DFT-PBEsol predicts that rhombohedral SrAl2TiO6 (R32, #155) (at 1.5 gigapascals) has a volume of 10 Å³/atom.
DFT-r2SCAN predicts that tetragonal In3GaAl2Sb6 (P-4m2, #115) has a lowest optical phonon at the zone centre (negative if imaginary) of 34.43 cm⁻¹.
PET-OMat-S (machine-learned potential) predicts that rhombohedral PtPdSi4 (R-3m, #166) has a bulk modulus of 139 GPa.
DFT-PBEsol predicts that Sc2AlN3 (Immm) (+6.75% shear strain between [001] and [100]) has an energy relative to the unstrained cell of 18.94 meV/atom and a shear stress of 8.861 GPa.
RPBE gives orthorhombic KTlAl2H8 (Cmmm, #65) (remark: doubtful) a volume of 13 Å³/atom.
DFT-r2SCAN gives orthorhombic PbHgSTe (Pmm2, #25) a lattice constant a of 4.487 Å, a lattice constant b of 5.758 Å, a lattice constant c of 4.710 Å, a density of 7.745 g/cm³ and a mean distance to the nearest neighbour of 2.773 Å.
DFT-PBEsol gives orthorhombic Zr3MoN4 (Cmmm, #65) (under uniaxial strain of +1.5% in the [010] direction) a longest distance from N to its first shell of neighbours of 2.299 Å and a mean transverse strain of -0.225 %.
vdW-DF-cx predicts that trigonal GeSi4C (P3m1, #156) (-1% (0001) biaxial strain) has a density of states within about 0.2 eV of the Fermi level of 0.150 states/eV per atom.
WC gives PbSi7C8 (P3m1) (at 10 GPa) a calculated band gap of 0.0 eV.
DFT-r2SCAN predicts that tetragonal CsNa2Ni2F7 (I4/mmm, #139) has a largest spin moment on one atom of 1.730 μB.
DFT-PBEsol gives rhombohedral CuNbO3 (R3c, #161) an energy relative to the R-3c structure of -0.65 meV/atom.
MACE-MPA-0 (machine-learned potential) gives orthorhombic Mn4Se3Te (Pmm2, #25) (under uniaxial strain of -1.2% in the [100] direction) an energy relative to the unstrained cell of 0.541 meV/atom and a uniaxial stress, positive in tension of -0.692 GPa.